Compound & Symmetry & System & Functional & Energy relative to the unstrained cell [meV/atom] & Mean in-plane stress, positive in tension [GPa] \\
\hline
CdAs$_2$ & No. 98 & +1.6% biaxial strain in the (100) plane & r2SCAN meta-GGA & 2.130 & 0.904 \\